trigonal Cl6Cs2Pu [P-3m1, #164] was studied in time-dependent LDA, where its main EELS peak energy (TDDFT) equals 21.2 eV.